DFT results

r²SCAN+U gives gamma-MnO₂ in C2/m, No. 12 a manganese phonon band centre of 340 1/cm and an oxygen phonon band centre of 501 1/cm.
r2SCAN predicts that orthorhombic NaClO₄ has a sodium phonon band centre of 152 1/cm, a chlorine phonon band centre of 659 1/cm and an oxygen phonon band centre of 482 1/cm.
r²SCAN+rVV10 gives IrS4 in P21/c an iridium phonon band centre of 136 1/cm and a sulfur phonon band centre of 285 1/cm.
r²SCAN+U gives La2NiMnO6 in P21/c a lanthanum phonon band centre of 130 1/cm, a nickel phonon band centre of 244 1/cm, a manganese phonon band centre of 348 1/cm and an oxygen phonon band centre of 400 1/cm.
r²SCAN+U predicts that RbCr₃O₈ in C2/m, No. 12 has a rubidium phonon band centre of 72 1/cm, a chromium phonon band centre of 400 1/cm and an oxygen phonon band centre of 447 1/cm.
r2SCAN gives YMoN₃ in P2₁/m, No. 11 an yttrium phonon band centre of 175 1/cm, a molybdenum phonon band centre of 266 1/cm and a nitrogen phonon band centre of 510 1/cm.
r2SCAN predicts that double perovskite Sr₂GdNbO₆ has a strontium phonon band centre of 129 1/cm, a gadolinium phonon band centre of 143 1/cm, a niobium phonon band centre of 247 1/cm and an oxygen phonon band centre of 375 1/cm.
r2SCAN predicts that Bi2CuIrO8 in Cmmm has a DOS-weighted average phonon frequency ωav of 312 1/cm, a Debye characteristic temperature from the first moment of the phonon spectrum of 598 K, a maximum phonon gap width Δω_max of 39 1/cm, a ZPVE of 58.0 meV/atom and a specific isochoric heat capacity cv at T = 298 K of 0.301 kJ/(kg K).
r2SCAN predicts that Gd₂Pd₂O₅ in P4₂/m, No. 84 has a gadolinium phonon band centre of 127 1/cm, a palladium phonon band centre of 204 1/cm and an oxygen phonon band centre of 435 1/cm.
r2SCAN predicts that YScF6 in Fm-3m has an yttrium phonon band centre of 204 1/cm, a scandium phonon band centre of 322 1/cm and a fluorine phonon band centre of 249 1/cm.
r2SCAN predicts that BaCdPF in P4/nmm, No. 129 has a barium phonon band centre of 95 1/cm, a cadmium phonon band centre of 98 1/cm, a phosphorus phonon band centre of 219 1/cm and a fluorine phonon band centre of 223 1/cm.
r²SCAN+rVV10 predicts that GaS in C2/m, No. 12 has a gallium phonon band centre of 177 1/cm and a sulfur phonon band centre of 261 1/cm.
r2SCAN predicts that Cd₂OSe in Pnma, No. 62 has a cadmium phonon band centre of 103 1/cm, an oxygen phonon band centre of 373 1/cm and a selenium phonon band centre of 125 1/cm.
r2SCAN gives La2O2Te in I4/mmm a lanthanum phonon band centre of 132 1/cm, an oxygen phonon band centre of 363 1/cm and a tellurium phonon band centre of 83 1/cm.
r2SCAN gives Ac₂BiIrO₈ in P-1, No. 2 a bismuth phonon band centre of 148 1/cm, an actinium phonon band centre of 101 1/cm, an iridium phonon band centre of 199 1/cm and an oxygen phonon band centre of 402 1/cm.
r²SCAN+rVV10 gives CrH₁₆C₈O₂Br₂ in P-1, No. 2 a chromium phonon band centre of 194 1/cm, a hydrogen phonon band centre of 1696 1/cm, a carbon phonon band centre of 808 1/cm, an oxygen phonon band centre of 528 1/cm and a bromine phonon band centre of 96 1/cm.
r2SCAN gives Sr₃Rh₂O₆ in R-3c, No. 167 a strontium phonon band centre of 144 1/cm, a rhodium phonon band centre of 222 1/cm and an oxygen phonon band centre of 395 1/cm.
r2SCAN predicts that Ba₂AlRuO₆ in Fm-3m, No. 225 has a barium phonon band centre of 131 1/cm, an aluminum phonon band centre of 315 1/cm, a ruthenium phonon band centre of 264 1/cm and an oxygen phonon band centre of 402 1/cm.
r2SCAN gives Ti₃O₃N₂ in Cmcm, No. 63 a titanium phonon band centre of 293 1/cm, an oxygen phonon band centre of 425 1/cm and a nitrogen phonon band centre of 555 1/cm.
r²SCAN+rVV10 gives Zn₂SnTe₄ in P-42m, No. 111 a DOS-weighted average phonon frequency ωav of 117 1/cm, a Debye characteristic temperature from the first moment of the phonon spectrum of 224 K, a maximum phonon gap width Δω_max of 8 1/cm, a ZPVE of 21.7 meV/atom and a specific isochoric heat capacity cv at T = 298 K of 0.222 kJ/(kg K).
r2SCAN gives CaPtF₆ in R-3, No. 148 a calcium phonon band centre of 221 1/cm, a platinum phonon band centre of 193 1/cm and a fluorine phonon band centre of 318 1/cm.
r2SCAN gives CaScO(BO₃) in Pnma, No. 62 a calcium phonon band centre of 235 1/cm, a scandium phonon band centre of 273 1/cm, a boron phonon band centre of 897 1/cm and an oxygen phonon band centre of 469 1/cm.
r2SCAN predicts that delta-Y₂Si₂O₇ in Pnma, No. 62 has an yttrium phonon band centre of 183 1/cm, a silicon phonon band centre of 594 1/cm and an oxygen phonon band centre of 488 1/cm.
r²SCAN+rVV10 predicts that HfTeSe in C2/m, No. 12 has a DOS-weighted average phonon frequency ωav of 124 1/cm, a Debye characteristic temperature from the first moment of the phonon spectrum of 237 K, a maximum phonon gap width Δω_max of 0 1/cm, a ZPVE of 23.0 meV/atom and a specific isochoric heat capacity cv at T = 298 K of 0.188 kJ/(kg K).
r2SCAN gives Ir₃Ge₇ in Im-3m, No. 229 a DOS-weighted average phonon frequency ωav of 169 1/cm, a Debye characteristic temperature from the first moment of the phonon spectrum of 324 K, a maximum phonon gap width Δω_max of 0 1/cm, a ZPVE of 31.4 meV/atom and a specific isochoric heat capacity cv at T = 298 K of 0.216 kJ/(kg K).
r2SCAN predicts that Na₂ZnGeO₄ in Pc, No. 7 has a sodium phonon band centre of 208 1/cm, a zinc phonon band centre of 187 1/cm, a germanium phonon band centre of 296 1/cm and an oxygen phonon band centre of 447 1/cm.
r2SCAN predicts that BaNbVO₆ in P3, No. 143 has a barium phonon band centre of 86 1/cm, a niobium phonon band centre of 250 1/cm, a vanadium phonon band centre of 344 1/cm and an oxygen phonon band centre of 433 1/cm.
r2SCAN gives PrPS in Pnma, No. 62 a praseodymium phonon band centre of 119 1/cm, a phosphorus phonon band centre of 264 1/cm and a sulfur phonon band centre of 238 1/cm.
r²SCAN+U predicts that MoO2Te in P-1 has a DOS-weighted average phonon frequency ωav of 277 1/cm, a Debye characteristic temperature from the first moment of the phonon spectrum of 532 K, a maximum phonon gap width Δω_max of 0 1/cm, a ZPVE of 51.6 meV/atom and a specific isochoric heat capacity cv at T = 298 K of 0.327 kJ/(kg K).
r²SCAN+U gives Mg₂MnTaO₆ in P1, No. 1 a magnesium phonon band centre of 324 1/cm, a manganese phonon band centre of 277 1/cm, a tantalum phonon band centre of 176 1/cm and an oxygen phonon band centre of 451 1/cm.
r2SCAN gives Ca4DyO(BO3)3 in Cm a calcium phonon band centre of 226 1/cm, a dysprosium phonon band centre of 130 1/cm, a boron phonon band centre of 904 1/cm and an oxygen phonon band centre of 462 1/cm.
r2SCAN gives φ-Mn₃Al₁₀ a manganese phonon band centre of 231 1/cm and an aluminum phonon band centre of 255 1/cm.